{"compound": "GaSe", "system": "sheet", "method": "HSE06+D3", "ionization energy [eV]": 6.29}
{"compound": "ordered Sc2Sn0.5Ge0.5S", "space_group": "P2/c", "system": "superlattice, 2/2 stacking", "method": "PBEsol", "density of states within about 0.4 eV of the Fermi level [states/eV per atom]": 0.558}